Crystal; Symmetry; Method; Result
Sr4P2Te; Fd-3m; r2SCAN+rVV10; "bulk over shear modulus 5.61; longitudinal sound speed 3.52 km/s; transverse sound speed 1.34 km/s; mean sound speed 1.52 km/s; Debye temperature 133 K; minimum lattice thermal conductivity 0.30 W/(m K)"
CuNiTe4; C2/m; r²SCAN; "width of hyperbolic range 0.00 eV; mean interband ε2 from 800 to 2500 nm 56"
YIrIn4; Pmma; r²SCAN; "plasma frequency 2.15 eV; rms Fermi velocity 3.62 ×10⁵ m/s; resistivity times mean free path 44.4 ×10⁻¹⁶ Ω m²; lowest plasma frequency 2.08 eV; highest plasma frequency 2.22 eV; resistivity times mean free path along best axis 42.3 ×10⁻¹⁶ Ω m²"
Nd2Mn3Cu9P7; P-6; r²SCAN; "net moment without 4f moments 4.8 μB per formula unit; magnetisation without 4f moments 0.18 T; spin polarisation at Fermi level percent without 4f moments 3"